Calculated properties

At the r2SCAN on HSE06 geometries level, the vacancy-Cu pair (Va_Zn–Cu_Zn) in wurtzite ZnO (charge 0, spin 3/2, about C1 symmetry, nucleus: Zn with 4 O at 1.94 to 2.01 Å, 3.18 Å from the atom with the most spin) (remark: another electronic state than HSE06's; sensitive to the k-mesh) shows an eQV_zz/h (⁶⁷Zn) of 10.7 MHz and a net unpaired spin inside the atomic Voronoi polyhedron of 0.018 electrons.

At the PBEsol on HSE06 geometries level, Li on Zn's site next to N on O's site in InGaZnO4 [P2/m] (Ga and Zn ordered in rows, charge +1, spin 1/2, on the O site with 2 Ga and 2 Zn at a mean 2.03 Å, about C1 symmetry, nucleus: Zn with 4 O at 1.95 to 2.21 Å, 2.34 Å from the atom with the most spin) (remark: this charge is never the stable one) shows an eQV_zz/h (⁶⁷Zn) of 28.6 MHz and a net unpaired spin inside the atomic Voronoi polyhedron of 0.048 electrons.